## amorphous multicomponent oxide with In, Ga and Zn cations in a mole ratio of 5:1:6, O atom (neighbours Zn at 2.01 Å (which has 5 O), Zn at 2.02 Å (4 O), Zn at 2.12 Å (4 O), In at 2.21 Å (5 O)), no defects, quench #7, broadening = 1 eV, energy calibrated to expt. ZnO peak
r²SCAN with half a core hole results
remark: not checked against measurements; a learned potential made the glass
peak cross-section of the O K-edge absorption (1st of 2 peaks): 0.96 Mb
peak cross-section of the O K-edge absorption (2nd of 2 peaks): 0.92 Mb

## amorphous Ga-Zn mixed oxide with a molar Ga-to-Zn ratio of 5:1, O atom (neighbours Ga at 1.83 Å (which has 4 O), Ga at 1.87 Å (5 O), Zn at 2.07 Å (5 O)), no defects, quench #2, broadening = 1 eV, energy calibrated to expt. ZnO peak
r²SCAN with a full core hole results
remark: not checked against measurements; a learned potential made the glass
peak cross-section of the O K-edge absorption (1st of 2 peaks): 1.10 Mb
peak cross-section of the O K-edge absorption (2nd of 2 peaks): 1.31 Mb

## amorphous In-Zn mixed oxide with a molar In-to-Zn ratio of 5:1, O atom (neighbours In at 2.16 Å (which has 6 O), In at 2.16 Å (6 O), In at 2.18 Å (6 O)), no defects, quench #5, broadening = 1 eV, energy calibrated to expt. ZnO peak
r²SCAN with a full core hole results
remark: not checked against measurements; a learned potential made the glass
peak cross-section of the O K-edge absorption (1st of 2 peaks): 0.95 Mb
peak cross-section of the O K-edge absorption (2nd of 2 peaks): 0.73 Mb

## amorphous In-Ga mixed oxide with a molar In-to-Ga ratio of 2:1, O atom (neighbours Ga at 2.07 Å (which has 5 O), In at 2.15 Å (6 O), In at 2.23 Å (5 O), In at 2.30 Å (6 O)), no defects, quench #5, broadening = 1 eV, energy calibrated to expt. ZnO peak
LAK with a full core hole on r²SCAN geometries results
remark: not checked against measurements; a learned potential made the glass
peak cross-section of the O K-edge absorption (1st of 2 peaks): 1.36 Mb
peak cross-section of the O K-edge absorption (2nd of 2 peaks): 0.56 Mb

## amorphous In-Zn mixed oxide with a molar In-to-Zn ratio of 1:5, O atom (neighbours Zn at 1.98 Å (which has 4 O), In at 2.05 Å (4 O), In at 2.07 Å (5 O); 2.35 Å from the defect) at an O vacancy (charge +2; the missing O was bonded to 2 In and 2 Zn; nearest metals In at 2.4 Å, In at 2.5 Å, Zn at 2.6 Å, Zn at 2.6 Å and Zn at 3.4 Å), broadening of 1 eV, energy axis shifted so the ZnO peak matches experiment
LAK with a full core hole on r²SCAN geometries results
remark: not checked against measurements; a learned potential made the glass
peak cross-section of the O K-edge absorption (1st of 2 peaks): 1.09 Mb
peak cross-section of the O K-edge absorption (2nd of 2 peaks): 0.55 Mb

## amorphous multicomponent oxide with In, Ga and Zn cations in a mole ratio of 2:1:2, O atom (neighbours Ga at 1.91 Å (which has 3 O), Ga at 1.98 Å (5 O), Zn at 2.03 Å (4 O), In at 2.29 Å (6 O); 2.97 Å from the defect) at an O vacancy (charge 0; the missing O was bonded to 1 In, 1 Ga and 1 Zn; nearest metals Ga at 1.6 Å, In at 1.6 Å, Zn at 2.0 Å, In at 3.3 Å and Zn at 3.4 Å), broadening of 1 eV, energy axis shifted so the ZnO peak matches experiment
r²SCAN with a full core hole results
remark: not checked against measurements; a learned potential made the glass
peak cross-section of the O K-edge absorption (1st of 2 peaks): 0.89 Mb
peak cross-section of the O K-edge absorption (2nd of 2 peaks): 0.87 Mb

## amorphous multicomponent oxide with In, Ga and Zn cations in a mole ratio of 2:1:3, mean spectrum of 8 random O atoms, no defects, quench #6, broadening = 1 eV, energy calibrated to expt. ZnO peak
LAK with a full core hole on r²SCAN geometries results
remark: not checked against measurements; a learned potential made the glass
peak cross-section of the O K-edge absorption (1st of 2 peaks): 0.96 Mb
peak cross-section of the O K-edge absorption (2nd of 2 peaks): 0.75 Mb

## amorphous In-Ga mixed oxide with a molar In-to-Ga ratio of 1:1, O atom (neighbours Ga at 2.09 Å (which has 5 O), In at 2.13 Å (5 O), In at 2.25 Å (5 O), In at 2.51 Å (6 O)), no defects, quench #8, broadening = 1 eV, energy calibrated to expt. ZnO peak
r²SCAN with half a core hole results
remark: not checked against measurements; a learned potential made the glass
peak cross-section of the O K-edge absorption (the only peak): 1.13 Mb

## amorphous In-Ga-Zn oxide (In:Ga:Zn = 3:2:1), O atom (neighbours Ga at 1.89 Å (which has 4 O), Zn at 2.05 Å (5 O), Ga at 2.08 Å (5 O), In at 2.14 Å (5 O)), defect-free, quenched sample 5, 1 eV broadening, energy scale calibrated to ZnO's measured peak
r²SCAN with a full core hole results
remark: not checked against measurements; a learned potential made the glass
peak cross-section of the O K-edge absorption (1st of 2 peaks): 1.06 Mb
peak cross-section of the O K-edge absorption (2nd of 2 peaks): 1.14 Mb

## a-InGaZnO4 cooled at a rate of 3 × 10¹² K/s, O atom (neighbours Ga at 1.89 Å (which has 5 O), Zn at 2.11 Å (5 O), In at 2.13 Å (6 O), In at 2.25 Å (6 O)), no defects, quench #8, broadening = 1 eV, energy calibrated to expt. ZnO peak
r²SCAN with a full core hole results
remark: not checked against measurements; a learned potential made the glass
peak cross-section of the O K-edge absorption (1st of 2 peaks): 1.34 Mb
peak cross-section of the O K-edge absorption (2nd of 2 peaks): 0.77 Mb

## amorphous In-Ga oxide (In:Ga = 1:5), O atom (neighbours Ga at 1.83 Å (which has 4 O), Ga at 1.84 Å (4 O), Ga at 1.95 Å (5 O)), defect-free, quenched sample 7, 1 eV broadening, energy scale calibrated to ZnO's measured peak
r²SCAN with half a core hole results
remark: not checked against measurements; a learned potential made the glass
peak cross-section of the O K-edge absorption (1st of 3 peaks): 1.16 Mb
peak cross-section of the O K-edge absorption (2nd of 3 peaks): 0.96 Mb
peak cross-section of the O K-edge absorption (3rd of 3 peaks): 0.68 Mb

## amorphous Ga-Zn oxide (Ga:Zn = 1:5), O atom (neighbours Zn at 1.94 Å (which has 4 O), Zn at 1.97 Å (4 O), Zn at 2.03 Å (4 O), Zn at 2.07 Å (5 O)), defect-free, quenched sample 4, 1 eV broadening, energy scale calibrated to ZnO's measured peak
r²SCAN with half a core hole results
remark: not checked against measurements; a learned potential made the glass
peak cross-section of the O K-edge absorption (1st of 3 peaks): 1.03 Mb
peak cross-section of the O K-edge absorption (2nd of 3 peaks): 1.25 Mb
peak cross-section of the O K-edge absorption (3rd of 3 peaks): 0.51 Mb

## amorphous Ga-Zn oxide (Ga:Zn = 1:1), O atom (neighbours Ga at 1.79 Å (which has 4 O), Ga at 1.80 Å (4 O)), defect-free, quenched sample 8, rearranged to a lower form, 1 eV broadening, energy scale calibrated to ZnO's measured peak
LAK with a full core hole on r²SCAN geometries results
remark: not checked against measurements; a learned potential made the glass
peak cross-section of the O K-edge absorption (1st of 6 peaks): 0.70 Mb
peak cross-section of the O K-edge absorption (2nd of 6 peaks): 0.78 Mb
peak cross-section of the O K-edge absorption (3rd of 6 peaks): 0.85 Mb
peak cross-section of the O K-edge absorption (4th of 6 peaks): 0.74 Mb
peak cross-section of the O K-edge absorption (5th of 6 peaks): 0.39 Mb
peak cross-section of the O K-edge absorption (6th of 6 peaks): 0.42 Mb

## amorphous In-Ga mixed oxide with a molar In-to-Ga ratio of 1:2, O atom (neighbours Ga at 1.84 Å (which has 4 O), Ga at 2.08 Å (5 O), In at 2.11 Å (6 O)), no defects, quench #7, broadening = 1 eV, energy calibrated to expt. ZnO peak
LAK with a full core hole on r²SCAN geometries results
remark: not checked against measurements; a learned potential made the glass
peak cross-section of the O K-edge absorption (1st of 3 peaks): 1.20 Mb
peak cross-section of the O K-edge absorption (2nd of 3 peaks): 0.67 Mb
peak cross-section of the O K-edge absorption (3rd of 3 peaks): 0.53 Mb

## amorphous Ga-Zn mixed oxide with a molar Ga-to-Zn ratio of 1:2, O atom (neighbours Ga at 1.83 Å (which has 4 O), Zn at 1.92 Å (4 O), Zn at 1.98 Å (5 O), Zn at 2.47 Å (5 O)), no defects, quench #4, broadening = 1 eV, energy calibrated to expt. ZnO peak
r²SCAN with half a core hole results
remark: not checked against measurements; a learned potential made the glass
peak cross-section of the O K-edge absorption (1st of 3 peaks): 1.06 Mb
peak cross-section of the O K-edge absorption (2nd of 3 peaks): 1.22 Mb
peak cross-section of the O K-edge absorption (3rd of 3 peaks): 0.51 Mb

## amorphous multicomponent oxide with In, Ga and Zn cations in a mole ratio of 2:3:1, O atom (neighbours Ga at 1.86 Å (which has 4 O), Ga at 1.87 Å (4 O), In at 2.20 Å (6 O)), no defects, quench #6, broadening = 1 eV, energy calibrated to expt. ZnO peak
r²SCAN with a full core hole results
remark: not checked against measurements; a learned potential made the glass
peak cross-section of the O K-edge absorption (the only peak): 1.25 Mb

## amorphous In-Zn mixed oxide with a molar In-to-Zn ratio of 2:1, O atom (neighbours In at 2.11 Å (which has 5 O), In at 2.14 Å (5 O), In at 2.16 Å (6 O), Zn at 2.39 Å (5 O)), no defects, quench #7, broadening = 1 eV, energy calibrated to expt. ZnO peak
r²SCAN with a full core hole results
remark: not checked against measurements; a learned potential made the glass
peak cross-section of the O K-edge absorption (1st of 3 peaks): 0.92 Mb
peak cross-section of the O K-edge absorption (2nd of 3 peaks): 0.88 Mb
peak cross-section of the O K-edge absorption (3rd of 3 peaks): 0.76 Mb